First-principles data

formula & space group & system & theory & remark & result \\
\hline
Ag₂S₂SnTe & Cmc2₁ & (100) surface plane, film 12.3 angstroms in thickness & DFT (r2SCAN) & - & surface energy 0.19 J/m2 \\
NbOSc₃ & Pm3̄m & neutral oxygen-site vacancy, 40-atom supercell & DFT (r2SCAN) & - & mean outward shift of the defect site's first shell of neighbours 0.087 Å; largest shift of a host atom 0.087 Å \\
La3Cu2Zn & P4/mmm & (110) surface, 5.1 Å film & rev-vdW-DF2 & - & work function 2.85 eV \\
InNi₄Pd & F4̄3m & lead at the indium position, site fraction 1/4 & r2SCAN+SOC & - & density of states within about 0.4 eV of the Fermi level 1.081 states/eV per atom \\
O₃TiW & C2/m & - & hybrid DFT (HSE06) & doubtful: it includes the strain energy of another functional's geometry & formation energy -2.14 eV/atom \\
RbLi2YCl6 & R-3 & - & hybrid DFT (HSE06) & doubtful & mean electron effective mass 2.07 m_e \\
As₃B₆PSb₂ & P3m1 & neutral phosphorus-site vacancy, 48-atom supercell & DFT (PBEsol) & doubtful: the cell, or its vacuum, may be too small for this result & largest spin moment on one atom 0.362 μB \\
La2ZrRh4Sb3 & P-4m2 & - & HISS & - & density of states within about 0.4 eV of the Fermi level 0.430 states/eV per atom \\
Br₂S₂Zr & - & chlorine at the bromine position in a sheet, 25% Cl-doped & hybrid DFT (HSE06) & - & lattice constant a 6.744 Å; lattice constant b 12.03 Å; height between the outermost atoms 3.946 Å; mean distance from the doped site to its 2 nearest neighbours 2.615 Å; change in area per atom -1.716 % \\
ScZr3Rh12 & P4/mmm & neutral Zr-on-Rh antisite (site 4 of 5), 32-atom cell, from the pure elements & vdW-DF3-opt1 & doubtful: it includes the strain energy of another functional's geometry & formation energy -0.44 eV \\
oP10-B₄Cr & - & (001) surface plane, film 4.2 angstroms in thickness & BEEF-vdW & doubtful: it includes the strain energy of another functional's geometry & surface energy 3.36 J/m2 \\
MgZrN2 & I41/amd & (101) surface, 16.0 Å film & DFT (PBEsol) & - & surface energy 1.63 J/m2 \\
AtFRa & P4/nmm & - & mBEEF & - & mean electron effective mass 0.24 m_e \\
Mo₆Ta₂W & C2/m & - & DFT (r2SCAN) & - & lattice constant a 13.14 Å; lattice constant b 4.492 Å; lattice constant c 5.279 Å; density 12.84 g/cm³; mean distance to the nearest neighbour 2.736 Å; β of the conventional cell 111.4 ° \\
N₂TeZr₂ & P6₃/mmc & - & hybrid DFT (HSE06) & - & density of states within about 0.4 eV of the Fermi level 0.061 states/eV per atom \\
BaBiCuTe₃ & P2₁/m & (010) surface plane, film 4.4 angstroms in thickness & HLE16 & - & electron affinity 3.86 eV \\
CGeSi₃ & Cm & neutral carbon-site vacancy (next to 1 Ge and 3 Si), supercell size: 40 atoms, reference: pure elements & OFR2 & doubtful: it includes the strain energy of another functional's geometry & formation energy -0.94 eV \\
Ga₃In₂P₅ & Imm2 & - & DFT (PBEsol) & - & hole mass (harmonic mean over directions) 0.200 m_e \\
Ga2Al2NP3 & P1 & neutral Al vacancy (next to 2 N), 32-atom cell & DFT (r2SCAN) & doubtful: the result may have an error that comes from the set-up or the analysis & mean outward shift of the defect site's first shell of neighbours 0.587 Å \\
Fe2O3 & R-3c & Ge substituting for O, 1 in 24 & GAM & doubtful: it includes the strain energy of another functional's geometry & substitution energy -3.03 eV \\
Fe₂Pd₈Sb & C2/m & - & PET-OMat-S (machine-learned potential) & - & lowest optical phonon at the zone centre (negative if imaginary) 66.77 cm⁻¹ \\
Ag₆Al & - & slab cut parallel to the (101) plane, ~9 Å thick ({771} of the parent cubic lattice), outermost Ag replaced by Zn & HISS & - & density of states within about 0.2 eV of the Fermi level 0.259 states/eV per atom \\
Al₂SSi & I4̄2d & - & HSE12 & - & volume 21.5 Å³/atom \\
La₄Mg₅Y & P4/mmm & (110) surface plane, film 11.0 angstroms in thickness & PET-OMat-S (machine-learned potential) & - & surface energy 0.69 J/m2 \\
S₃SeVW & Imm2 & - & rVV10 & - & density of states within about 0.4 eV of the Fermi level 0.234 states/eV per atom; spin polarisation near the Fermi level -27.83 %; largest spin moment on one atom 0.856 μB \\
Ag₂BeS₄Sn & I4̄2m & bismuth at the tin position, site fraction 1/4 & r2SCAN+D3(BJ)+SOC & doubtful: it includes the strain energy of another functional's geometry & substitution energy 1.59 eV \\
NbPtSi & Pnma & (010) surface, 7.6 Å film & DFT (PBEsol) & - & density of states within about 0.2 eV of the Fermi level 0.845 states/eV per atom \\
IrTa & Pmma & - & r2SCAN-L & - & density of states within about 0.4 eV of the Fermi level 0.769 states/eV per atom \\
SrBe2PAs & I4mm & neutral As vacancy, 25-atom cell, from the pure elements & PBEsol+D3(BJ) & doubtful: it includes the strain energy of another functional's geometry & formation energy 3.15 eV \\
Ir₃Ni₅Si₈ & Cm & palladium at the iridium position (6-fold site), site fraction 1/6 & HISS & - & density of states within about 0.4 eV of the Fermi level 0.161 states/eV per atom \\
Nb₃S₄ & P6₃/m & platinum at the niobium position, site fraction 1/12 & DFT (PBEsol) & - & substitution energy 3.02 eV \\
Ag₂InSr₂ & - & slab cut parallel to the (101) plane, thickness: approx. 9 Å, indexing: ordered cell, substitution: Na for outermost Sr & DFT (PBEsol) & doubtful & density of states within about 0.2 eV of the Fermi level 0.664 states/eV per atom \\